Calculated properties

r²SCAN run on kesterite Ag2ZnSiS4 finished: D_calc = 4.37 g/cc, energy relative to competing phases = -16 meV/atom, crystal binding energy relative to isolated atoms = 3.58 eV/atom; vs experimental value: Ag2ZnSiS4 (monoclinic, Pc): density = 4.366 g/cm³ (calculated from X-ray cell)
r²SCAN run on GaSnO2 (R-3m) (remark: with most of the surface rearranged) finished: elongation of the Wulff polyhedron = 1, flatness of the equilibrium crystal habit = 1.15, relative area of the most exposed facet family in the Wulff construction = 65 %, area-averaged γ of the equilibrium crystal shape (ECS) = 0.45 J/m^2, formation energy of a 5 nm nanoparticle = -1.472 eV/atom, sphericity Ψ of the equilibrium particle shape = 0.88